Calculated properties

GGA-PBEsol predicts that germanium on the silicon site (GeSi) in tetragonal tungsten disilicide (1 in every 18 substituted) has a substitutional energy of 0.76 eV. GGA-PBEsol predicts that iron on the nickel site (FeNi) in C15 Ni₂Sc (1 in every 16 substituted) has a substitutional energy of 0.60 eV. SevenNet-l3i5 (machine-learned potential) gives aluminum on the mercury site (AlHg) in a sheet of HgSO₄ (mercuric sulfate) (1 in every 4 substituted) a substitutional energy of -5.97 eV. r²SCAN gives Hf substituting for La in LaLuF6 (P2/m) (1 in 4) a substitutional energy of 3.60 eV. GGA-PBEsol gives fluorine on the sulfur site (FS) in ordered CdS₀.₅Se₀.₅ (R3m) (1 in every 7 substituted) a substitutional energy of -0.54 eV. PET-OMAD-S (machine-learned potential) gives arsenic on the sulfur site (AsS) in ordered MoS₀.₅Se₁.₅ (P3m1) (1 in every 4 substituted) (remark: doubtful: it includes the strain energy of another functional's geometry) a substitutional energy of 1.54 eV. GGA-PBEsol gives gallium on the silicon site (GaSi) (site 2 of 2) in CGe₃Si₄ (R3m) (+3% biaxial strain in the (111) plane, 1/16 doping) a substitutional energy of 0.17 eV. SCAN predicts that Ge substituting for Ga in V6GaSi (Pm-3) (1 in 4) (remark: doubtful: it includes the strain energy of another functional's geometry) has a substitutional energy of -0.65 eV.